Calculated properties

When ordered Ge0.5Si0.5O2 [I4_1md] is calculated with rigid-ion Morse (force field), the cell volume per atom is 8.9 Å³ per atom.